Simulation summary

Compound & Symmetry & System & experiment & Method & Remark & Result \\
\hline
Sr$_2$OsBiO$_6$ & No. 148 & on the lattice of Ba2OsBiO6 & - & r2SCAN meta-GGA & - & net magnetization 0.30 μ_B/atom \\
TiTaCr2N4 & Pmm2 & at 4.5 GPa & - & HSE06 hybrid DFT & doubtful & calculated energy band gap 0.00 eV \\
La$_2$C$_2$P$_4$ClF & No. 6 & - & - & HSE06 hybrid DFT & - & formation energy from the elements -0.84 eV atom⁻¹ \\
HfRh & P4/mmm & on the lattice of TiRh & unstrained HfRh (phase not stated): band gap = 0 eV (a metal, no gap) & HSE06 hybrid DFT & - & calculated energy band gap 0.00 eV \\
PdS$_2$Cl$_6$ & No. 2 & - & - & PET-MAD-S 1.6 (machine-learned potential) & doubtful: it includes the strain energy of another functional's geometry & formation energy from the elements -0.42 eV atom⁻¹ \\
TiGeO$_4$ & No. 115 & on the lattice of HfGeO4 & - & DFT (PBEsol) & - & conduction-band effective mass 0.30 m_e \\
Lu$_4$SnTe$_4$ & No. 12 & - & - & r2SCAN meta-GGA & - & D$_{calc}$ 7.839 g/cc; average nearest-neighbour interatomic distance 3.016 angstrom; a-axis lattice constant 14.35 angstrom; cell length b 4.295 angstrom; unit-cell parameter c 10.56 angstrom; ∠(a, c) of the conventional cell 120.1 degrees \\
Sc$_2$InO & No. 166 & at 3 GPa & - & MS1 & - & electronic density of states near the Fermi level (within about 0.2 eV) 0.299 states/eV per atom; avg. Fermi velocity v$_F$ 5.072 10⁵ m/s \\